First-principles data

DFT-r2SCAN predicts that a Zn atom (bonded to 4 O; 3.06 Å from the defect) at an O vacancy (charge 0; the missing O was bonded to 3 In and 1 Ga; nearest metals In at 1.3 Å, Ga at 2.0 Å, In at 2.4 Å, In at 2.5 Å and Zn at 3.1 Å) in In-Ga-Zn oxide (amorphous, 1:2:1 metal atomic ratio) (remark: not checked against measurements; a learned potential made the glass; with the core hole its sign may differ) has an initial-state ΔBE(Zn 1s) vs. the Zn mean in the defect-free film of 0.20 eV and an initial-state zinc 1s core-electron binding energy minus that of the same atom without the defect of -0.22 eV.

DFT-r2SCAN gives a Zn atom (with a share of the trapped electrons; neighbours O at 1.93 and 2.03 Å; nearest metal Zn at 2.42 Å; 1.53 Å from the defect) at an O vacancy (charge 0; the missing O was bonded to 1 In and 3 Zn; nearest metals Zn at 1.5 Å, Zn at 1.7 Å, Zn at 1.8 Å, In at 2.3 Å and Zn at 3.3 Å) in In-Ga-Zn oxide (amorphous, 1:1:4 metal atomic ratio) (remark: not checked against measurements; a learned potential made the glass; with the core hole its sign may differ) an initial-state ΔBE(Zn 1s) vs. the Zn mean in the defect-free film of 1.50 eV and an initial-state zinc 1s core-electron binding energy minus that of the same atom without the defect of 1.51 eV.

DFT-r2SCAN predicts that a Zn atom (bonded to 5 O; to 4 O without the defect; 2.42 Å from the defect) at an O vacancy holding two H (charge 0; as two H on metals; the missing O was bonded to 2 Ga and 1 Zn; nearest metals Ga at 1.8 Å, Zn at 2.0 Å, Zn at 2.5 Å, Zn at 2.6 Å and Zn at 3.5 Å) in amorphous GaZnO_x (Ga/Zn = 1/2) (remark: not checked against measurements; a learned potential made the glass; includes a lasting rearrangement of the glass; with the core hole its sign may differ) has an initial-state ΔBE(Zn 1s) vs. the Zn mean in the defect-free film of -0.12 eV and an initial-state zinc 1s core-electron binding energy minus that of the same atom without the defect of -0.17 eV.

DFT-r2SCAN predicts that a Zn atom (bonded to 4 O; 2.99 Å from the defect) at interstitial H (charge -1; as H on metal; nearest metals Zn at 1.7 Å, Zn at 1.8 Å, In at 2.7 Å, Zn at 2.7 Å and Zn at 2.9 Å) in amorphous InZnO_x (In/Zn = 1/3) (remark: not checked against measurements; a learned potential made the glass; usually not the lowest form at this charge; without the cell's charged background, about 0.2 eV higher per unit of positive charge; with the core hole its sign may differ) has an initial-state ΔBE(Zn 1s) vs. the Zn mean in the defect-free film of 0.12 eV and an initial-state zinc 1s core-electron binding energy minus that of the same atom without the defect of -0.12 eV.

DFT-r2SCAN predicts that a Zn atom (with a share of the trapped electrons; neighbours O at 2.00, 2.01, 2.14 and 2.15 Å; nearest metal In at 2.72 Å; 5.16 Å from the defect) at an O vacancy holding one H (charge -1; as H on metal; the missing O was bonded to 2 In and 2 Ga; nearest metals Ga at 2.1 Å, In at 2.4 Å, Ga at 2.4 Å, In at 2.8 Å and In at 3.2 Å) in amorphous InGaZnO4 quenched at 270 K/ps (remark: not checked against measurements; a learned potential made the glass; it may ionize in a larger cell; metals trap two of the electrons, and in HSE06 such forms are almost never as stable as charge +1; includes a lasting rearrangement of the glass; without the cell's charged background, about 0.2 eV higher per unit of positive charge; with the core hole its sign may differ) has an initial-state ΔBE(Zn 1s) vs. the Zn mean in the defect-free film of 0.38 eV and an initial-state zinc 1s core-electron binding energy minus that of the same atom without the defect of 0.35 eV.

DFT-r2SCAN predicts that a Zn atom (bonded to 3 O and 2 H; to 4 O without the defect; 1.79 Å from the defect) at an O vacancy holding two H (charge 0; as two H on metals; the missing O was bonded to 2 Ga and 2 Zn; nearest metals Zn at 1.8 Å, Ga at 2.0 Å, Ga at 2.1 Å, Zn at 2.3 Å and Ga at 3.3 Å) in amorphous GaZnO_x (Ga/Zn = 5/1) (remark: not checked against measurements; a learned potential made the glass; with the core hole its sign may differ) has an initial-state ΔBE(Zn 1s) vs. the Zn mean in the defect-free film of 0.20 eV and an initial-state zinc 1s core-electron binding energy minus that of the same atom without the defect of 0.51 eV.

DFT-r2SCAN gives a Zn atom (bonded to 4 O; 2.93 Å from the defect) at interstitial H (charge -1; as H on metal; nearest metals In at 1.8 Å, In at 1.9 Å, Zn at 2.9 Å, In at 3.0 Å and Zn at 3.4 Å) in amorphous InZnO_x (In/Zn = 2/1) (remark: not checked against measurements; a learned potential made the glass; usually not the lowest form at this charge; without the cell's charged background, about 0.2 eV higher per unit of positive charge; with the core hole its sign may differ) an initial-state ΔBE(Zn 1s) vs. the Zn mean in the defect-free film of 0.32 eV and an initial-state zinc 1s core-electron binding energy minus that of the same atom without the defect of -0.01 eV.

DFT-r2SCAN gives a Zn atom (bonded to 4 O; 3.64 Å from the defect) at interstitial H (charge -1; as H on metal; nearest metals In at 1.7 Å, Ga at 1.9 Å, Zn at 2.9 Å, Ga at 3.0 Å and Ga at 3.2 Å) in In-Ga-Zn oxide (amorphous, 3:1:2 metal atomic ratio) (remark: not checked against measurements; a learned potential made the glass; usually not the lowest form at this charge; without the cell's charged background, about 0.2 eV higher per unit of positive charge; with the core hole its sign may differ) an initial-state ΔBE(Zn 1s) vs. the Zn mean in the defect-free film of -0.26 eV and an initial-state zinc 1s core-electron binding energy minus that of the same atom without the defect of 0.06 eV.

DFT-r2SCAN predicts that a Zn atom (bonded to 4 O; to 5 O without the defect; 3.27 Å from the defect) at interstitial H (charge +1; as a hydroxyl; nearest metals Ga at 2.4 Å, Ga at 2.6 Å, Zn at 2.6 Å, Zn at 2.6 Å and Zn at 2.6 Å) in amorphous GaZnO_x (Ga/Zn = 1/1) (remark: not checked against measurements; a learned potential made the glass; includes a lasting rearrangement of the glass; without the cell's charged background, about 0.2 eV higher per unit of positive charge; with the core hole its sign may differ) has an initial-state ΔBE(Zn 1s) vs. the Zn mean in the defect-free film of 0.59 eV and an initial-state zinc 1s core-electron binding energy minus that of the same atom without the defect of -0.02 eV.

DFT-r2SCAN gives a Zn atom (bonded to 4 O; to 5 O without the defect; 2.48 Å from the defect) at an O vacancy (charge +2; the missing O was bonded to 2 In and 2 Zn; nearest metals Zn at 2.5 Å, Zn at 2.5 Å, In at 2.5 Å, In at 3.0 Å and Zn at 3.1 Å) in In-Ga-Zn oxide (amorphous, 2:1:3 metal atomic ratio) (remark: not checked against measurements; a learned potential made the glass; without the cell's charged background, about 0.2 eV higher per unit of positive charge; with the core hole its sign may differ) an initial-state ΔBE(Zn 1s) vs. the Zn mean in the defect-free film of 0.30 eV and an initial-state zinc 1s core-electron binding energy minus that of the same atom without the defect of 0.36 eV.

DFT-r2SCAN gives a Zn atom (bonded to 4 O; 2.49 Å from the defect) at an O vacancy holding two H (charge 0; as two H on metals; the missing O was bonded to 1 In, 1 Ga and 2 Zn; nearest metals Ga at 1.8 Å, Zn at 1.8 Å, Zn at 2.5 Å, In at 2.9 Å and Zn at 3.5 Å) in In-Ga-Zn oxide (amorphous, 1:3:6 metal atomic ratio) (remark: not checked against measurements; a learned potential made the glass; includes a lasting rearrangement of the glass; with the core hole its sign may differ) an initial-state ΔBE(Zn 1s) vs. the Zn mean in the defect-free film of -0.02 eV and an initial-state zinc 1s core-electron binding energy minus that of the same atom without the defect of -0.16 eV.

DFT-r2SCAN gives a Zn atom (bonded to 4 O; 3.32 Å from the defect) at an O vacancy (charge 0; the missing O was bonded to 1 In and 2 Ga; nearest metals Ga at 1.5 Å, Ga at 1.6 Å, In at 2.7 Å, Zn at 3.3 Å and In at 3.5 Å) in In-Ga-Zn oxide (amorphous, 1:3:2 metal atomic ratio) (remark: not checked against measurements; a learned potential made the glass; with the core hole its sign may differ) an initial-state ΔBE(Zn 1s) vs. the Zn mean in the defect-free film of 0.51 eV and an initial-state zinc 1s core-electron binding energy minus that of the same atom without the defect of 0.00 eV.

DFT-r2SCAN gives a Zn atom (neighbours O at 1.94, 1.94 and 1.95 Å; H at 1.64 Å; nearest metal Zn at 2.97 Å; 1.64 Å from the defect) at interstitial H (charge -1; as H on metal; nearest metals Zn at 1.6 Å, Zn at 1.7 Å, Zn at 2.4 Å, Zn at 2.6 Å and Zn at 3.1 Å) in amorphous In-Zn oxide (In:Zn = 1:5) (remark: not checked against measurements; a learned potential made the glass; usually not the lowest form at this charge; without the cell's charged background, about 0.2 eV higher per unit of positive charge; with the core hole its sign may differ) an initial-state ΔBE(Zn 1s) vs. the Zn mean in the defect-free film of 0.42 eV and an initial-state zinc 1s core-electron binding energy minus that of the same atom without the defect of 0.71 eV.

DFT-r2SCAN gives a Zn atom (bonded to 4 O; 3.63 Å from the defect) at an O vacancy holding two H (charge 0; as two H on metals; the missing O was bonded to 2 Ga and 1 Zn; nearest metals Ga at 1.7 Å, Zn at 1.9 Å, Ga at 2.9 Å, Zn at 3.4 Å and Zn at 3.6 Å) in amorphous GaZnO_x (Ga/Zn = 1/5) (remark: not checked against measurements; a learned potential made the glass; includes a lasting rearrangement of the glass; with the core hole its sign may differ) an initial-state ΔBE(Zn 1s) vs. the Zn mean in the defect-free film of 0.29 eV and an initial-state zinc 1s core-electron binding energy minus that of the same atom without the defect of -0.30 eV.

DFT-r2SCAN predicts that a Zn atom (bonded to 4 O; 3.20 Å from the defect) at an O vacancy (charge +2; the missing O was bonded to 3 In and 1 Zn; nearest metals Zn at 2.1 Å, In at 2.5 Å, In at 2.8 Å, In at 2.9 Å and Zn at 3.2 Å) in In-Ga-Zn oxide (amorphous, 5:1:3 metal atomic ratio) (remark: not checked against measurements; a learned potential made the glass; includes a lasting rearrangement of the glass; without the cell's charged background, about 0.2 eV higher per unit of positive charge; with the core hole its sign may differ) has an initial-state ΔBE(Zn 1s) vs. the Zn mean in the defect-free film of -0.14 eV and an initial-state zinc 1s core-electron binding energy minus that of the same atom without the defect of -0.01 eV.

DFT-r2SCAN predicts that a Zn atom (bonded to 4 O; 2.60 Å from the defect) at interstitial H (charge -1; as a hydroxyl; nearest metals Zn at 2.6 Å, Zn at 2.6 Å, Zn at 2.6 Å, Zn at 2.7 Å and Zn at 2.7 Å) in amorphous Ga-Zn oxide (Ga:Zn = 2:1) (remark: not checked against measurements; a learned potential made the glass; metals trap two of the electrons, and in HSE06 such forms are almost never as stable as charge +1; includes a lasting rearrangement of the glass; without the cell's charged background, about 0.2 eV higher per unit of positive charge; with the core hole its sign may differ) has an initial-state ΔBE(Zn 1s) vs. the Zn mean in the defect-free film of 0.16 eV and an initial-state zinc 1s core-electron binding energy minus that of the same atom without the defect of 0.18 eV.

DFT-r2SCAN predicts that a Zn atom (bonded to 4 O; 3.13 Å from the defect) at an O vacancy (charge +2; the missing O was bonded to 4 In; nearest metals In at 2.1 Å, In at 2.2 Å, In at 2.4 Å, In at 2.8 Å and Zn at 3.0 Å) in amorphous InZnO_x (In/Zn = 1/2) (remark: not checked against measurements; a learned potential made the glass; includes a lasting rearrangement of the glass; without the cell's charged background, about 0.2 eV higher per unit of positive charge; with the core hole its sign may differ) has an initial-state ΔBE(Zn 1s) vs. the Zn mean in the defect-free film of 0.06 eV and an initial-state zinc 1s core-electron binding energy minus that of the same atom without the defect of -0.33 eV.

DFT-r2SCAN predicts that a Zn atom (neighbours O at 1.90, 1.96 and 2.00 Å; H at 1.64 Å; nearest metal Zn at 2.70 Å; 1.64 Å from the defect) at an O vacancy holding one H (charge -1; as H on metal; the missing O was bonded to 1 In, 1 Ga and 2 Zn; nearest metals In at 1.7 Å, In at 2.1 Å, Zn at 2.2 Å, Ga at 2.7 Å and Zn at 3.2 Å) in amorphous In-Ga-Zn oxide (In:Ga:Zn = 1:1:2) (remark: not checked against measurements; a learned potential made the glass; metals trap two of the electrons, and in HSE06 such forms are almost never as stable as charge +1; includes a lasting rearrangement of the glass; without the cell's charged background, about 0.2 eV higher per unit of positive charge; with the core hole its sign may differ) has an initial-state ΔBE(Zn 1s) vs. the Zn mean in the defect-free film of 0.27 eV and an initial-state zinc 1s core-electron binding energy minus that of the same atom without the defect of 0.09 eV.

DFT-r2SCAN predicts that a Zn atom (bonded to 4 O; 3.62 Å from the defect) at an O vacancy holding one H (charge -1; as H on metal; the missing O was bonded to 2 In and 2 Zn; nearest metals Zn at 2.0 Å, In at 2.1 Å, In at 2.3 Å, Zn at 2.4 Å and Ga at 2.7 Å) in In-Ga-Zn oxide (amorphous, 2:1:2 metal atomic ratio) (remark: not checked against measurements; a learned potential made the glass; it may ionize in a larger cell; metals trap two of the electrons, and in HSE06 such forms are almost never as stable as charge +1; without the cell's charged background, about 0.2 eV higher per unit of positive charge; with the core hole its sign may differ) has an initial-state ΔBE(Zn 1s) vs. the Zn mean in the defect-free film of 0.26 eV and an initial-state zinc 1s core-electron binding energy minus that of the same atom without the defect of -0.08 eV.

DFT-r2SCAN gives a Zn atom (bonded to 4 O; 3.24 Å from the defect) at interstitial H (charge +1; as a hydroxyl; nearest metals In at 2.6 Å, Ga at 2.6 Å, In at 2.8 Å, In at 3.1 Å and In at 3.1 Å) in In-Ga-Zn oxide (amorphous, 3:2:1 metal atomic ratio) (remark: not checked against measurements; a learned potential made the glass; includes a lasting rearrangement of the glass; without the cell's charged background, about 0.2 eV higher per unit of positive charge; with the core hole its sign may differ) an initial-state ΔBE(Zn 1s) vs. the Zn mean in the defect-free film of -0.27 eV and an initial-state zinc 1s core-electron binding energy minus that of the same atom without the defect of 0.03 eV.

DFT-r2SCAN predicts that a Zn atom (bonded to 4 O; to 5 O without the defect; 2.00 Å from the defect) at an O vacancy (charge +2; the missing O was bonded to 2 In and 2 Zn; nearest metals Zn at 2.0 Å, Zn at 2.4 Å, In at 2.4 Å, In at 2.7 Å and Zn at 3.0 Å) in In-Ga-Zn oxide (amorphous, 5:1:6 metal atomic ratio) (remark: not checked against measurements; a learned potential made the glass; without the cell's charged background, about 0.2 eV higher per unit of positive charge; with the core hole its sign may differ) has an initial-state ΔBE(Zn 1s) vs. the Zn mean in the defect-free film of 0.39 eV and an initial-state zinc 1s core-electron binding energy minus that of the same atom without the defect of 0.59 eV.

DFT-r2SCAN predicts that a Zn atom (neighbours O at 1.93, 1.96, 2.00 and 2.09 Å; nearest metal In at 2.90 Å; 2.22 Å from the defect) at an O vacancy (charge +2; the missing O was bonded to 2 In and 2 Zn; nearest metals Zn at 2.2 Å, Zn at 2.7 Å, In at 2.9 Å, Ga at 3.1 Å and Ga at 3.1 Å) in In-Ga-Zn oxide (amorphous, 3:1:1 metal atomic ratio) (remark: not checked against measurements; a learned potential made the glass; without the cell's charged background, about 0.2 eV higher per unit of positive charge; with the core hole its sign may differ) has an initial-state ΔBE(Zn 1s) vs. the Zn mean in the defect-free film of 0.50 eV and an initial-state zinc 1s core-electron binding energy minus that of the same atom without the defect of 0.91 eV.

DFT-r2SCAN gives a Zn atom (bonded to 4 O; 3.67 Å from the defect) at an O vacancy (charge +2; the missing O was bonded to 4 In; nearest metals In at 2.3 Å, In at 2.3 Å, In at 2.3 Å, In at 2.5 Å and In at 3.3 Å) in amorphous In-Zn oxide (In:Zn = 1:1) (remark: not checked against measurements; a learned potential made the glass; the structure isn't a minimum in HSE06; includes a lasting rearrangement of the glass; without the cell's charged background, about 0.2 eV higher per unit of positive charge; with the core hole its sign may differ) an initial-state ΔBE(Zn 1s) vs. the Zn mean in the defect-free film of -0.27 eV and an initial-state zinc 1s core-electron binding energy minus that of the same atom without the defect of -0.18 eV.

DFT-r2SCAN predicts that a Zn atom (bonded to 4 O; 2.77 Å from the defect) at an O vacancy holding two H (charge +2; as one H on metal and a hydroxyl; the missing O was bonded to 3 In; nearest metals In at 2.1 Å, In at 2.5 Å, Zn at 2.8 Å, In at 2.9 Å and Zn at 3.4 Å) in amorphous In-Ga-Zn oxide (In:Ga:Zn = 4:2:3) (remark: not checked against measurements; a learned potential made the glass; without the cell's charged background, about 0.2 eV higher per unit of positive charge; with the core hole its sign may differ) has an initial-state ΔBE(Zn 1s) vs. the Zn mean in the defect-free film of 0.34 eV and an initial-state zinc 1s core-electron binding energy minus that of the same atom without the defect of 0.08 eV.